Compound & Functional & Remark & Thermochemical threshold at 0 K [eV] \\
\hline
gas-phase ion-pair formation e⁻ + Ga(C5Me5)Me2 → Ga(C5Me5)Me⁺ + CH3⁻ + e⁻ & r²SCAN-D4//ωB97X-D3(BJ) & not checked against measurements & 7.87 \\
dissociative electron attachment to gas-phase HfH$_{2}$Cl yielding HfHCl⁻ + H & r²SCAN-D4//ωB97X-D3(BJ) & not checked against measurements & 2.31 \\
non-resonant production of the Ti⁺/I⁻ ion pair by electron impact on gaseous TiI & CCSD(T)//ωB97X-D3(BJ) & not checked against measurements & 6.90 \\
gas-phase dissociative ionization e⁻ + InMe2(OH) → InMe2 + OH⁺ + 2 e⁻ & ωB97M-V//ωB97X-D3(BJ) & not checked against measurements & 16.97 \\